Computed values

GGA-PBE gives CrB-type vanadium monoboride a bulk modulus of 273 GPa.
r²SCAN predicts that CeB2C (Pmma) has a bulk modulus of 165 GPa.
r²SCAN predicts that RbBiIn2O6 (P63/m) has a bulk modulus of 49 GPa.
r²SCAN gives LaFeCoB2 (I-4m2) a bulk modulus of 141 GPa.
r²SCAN gives OsSbAs (P21/c) a bulk modulus of 156 GPa.
r²SCAN gives cubic perovskite KUO3 a bulk modulus of 145 GPa.
r²SCAN gives YTaO4 (yttrium tantalate) (Cmc21) (NM calculation) a bulk modulus of 119 GPa.
r²SCAN gives LiGd2N2 (P4/nmm) a bulk modulus of 79 GPa.
r²SCAN gives Hf3Ga2 (Cmmm) a bulk modulus of 122 GPa.
r²SCAN predicts that LuZrRhZn (P4/nmm) has a bulk modulus of 111 GPa.
r2SCAN+rVV10 predicts that AgIn3SnP4 (R3m) has a bulk modulus of 65 GPa.
r2SCAN+rVV10 predicts that CaHfO2(OH)2 (P21/c) has a bulk modulus of 133 GPa.
GGA-PBE predicts that Ta3CoB4 (Immm) has a bulk modulus of 258 GPa.
r²SCAN gives Pd6PtHg2Tl (Cmmm) a bulk modulus of 150 GPa.
r2SCAN+rVV10 predicts that tetragonal KN3 (I4/mcm) has a bulk modulus of 27 GPa. Experimentally, it has a bulk modulus of 18.6 GPa.
r²SCAN gives ThCo2Sn2 (P4/nmm) a bulk modulus of 106 GPa.